- Si$_{3}$CGe$_{2}$ [I-4m2], (1 0 0) slab, t$_{film}$ = 3.6 Å: LDA (remark: doubtful: it includes the strain energy of another functional's geometry) surface energy γ 1.0 J/m2
- ZrTaC2 [R-3m], (11-20) surface, 6.4 Å film: PET-OMat-S (machine-learned potential) surface energy γ 3.0 J/m2